DFT results

r2SCAN on r2SCAN+rVV10 geometries predicts that a surface F atom (bonded to 3 Hf; 3.6 Å below the adsorbate-free surface's top heavy atom; one of 2 alike) beside intact adsorbed NMe3 on surface-fluorinated (1̄11)-oriented monoclinic HfO₂ (fluorine areal density 18.3 nm⁻²) (coverage 0.76 × 10¹⁴ cm⁻²) (remark: the surface is metastable, as it has a lower form; a bond of the surface opens) has a net Bader charge of the fluorine atom in the ground state of -0.78 e, a Bader charge on core-ionised F, counting the hole's positive charge of -0.06 e and a full span of initial-state F 1s XPS shifts within the set of like atoms (highest − lowest) of 0.28 eV.